DFT results

Calculations on the (Ti<sub>Hf</sub> + C<sub>O</sub>) complex in HfZrO<sub>4</sub> (hafnium zirconate) (No. 7) (chemically ordered alloy, most stable configuration at every charge state) with r²SCAN (remark: not checked against measurements) yield a trace of the relaxation volume tensor for q = +2, E<sub>F</sub> at the VBM of 0.2 Å³, a relaxation volume in charge state +2 with the Fermi level at the conduction band minimum of 4.3 Å³, a strain derivative of the defect formation energy, dE_f/dε, for biaxial tension in the (001) plane, q = +2, E<sub>F</sub> at the VBM of -4 meV/% and a strain derivative of the defect formation energy under uniaxial tension along [100], charge state +2, Fermi level at the VBM of 14 meV/%.